At the r2SCAN+rVV10 level, the reaction O-H* + MoO2Cl2 → O-MoO2Cl* + HCl at a full inhibitor layer of (diethylamino)trimethylsilane (bound by SiMe3(NEt2) + H* → SiC3H9* + C4H11N; 2.8 per nm²) on amorphous SiO2 surface with an OH density of 4.1 nm⁻² (cell footprint 1.45 nm²) (remark: one patch of a glass that a learned potential made; the slab has a lower form) shows a Bader net atomic charge of the reacting O at the saddle point of -1.40 e, a Bader net atomic charge of the reacting H at the saddle point of 0.52 e, a Bader net atomic charge of the reacting Mo at the saddle point of 2.54 e and a Bader net atomic charge of the reacting Cl at the saddle point of -0.58 e.
According to r2SCAN+rVV10, the reaction Mo(CO)6 → Mo(CO)5* + CO at a full inhibitor layer of ethanol (bound by EtOH + OH* → C2H5O* + H2O; 5.4 per nm²), less one molecule per cell, on amorphous Al2O3 surface with an OH density of 7.2 nm⁻² (cell footprint 1.11 nm²) (remark: an unconfirmed saddle; one patch of a glass that a learned potential made; the slab has a lower form) has a Bader net atomic charge of the reacting O at the saddle point of -1.41 e, a Bader net atomic charge of the reacting Mo at the saddle point of 1.47 e and a Bader net atomic charge of the reacting C at the saddle point of 1.05 e.